Simulation summary

## monoclinic Mn2Ir3(CN)7 (space group Cm, monoclinic)
DFT (r2SCAN) results
maximum local magnetic moment: 3.91 Bohr magnetons
magnetization: 0.00 T
magnitude of the spin polarization at the Fermi level: 0.0 %
energy of the lowest non-ferromagnetic order relative to the ferromagnetic state: -34.8 meV per magnetic atom

## cubic UMgPt2 (space group Fm-3m, cubic)
DFT (r2SCAN) results
maximum local magnetic moment: 2.05 Bohr magnetons
magnetization: 0.00 T
magnitude of the spin polarization at the Fermi level: 0.0 %
energy of the lowest non-ferromagnetic order relative to the ferromagnetic state: -53 meV per magnetic atom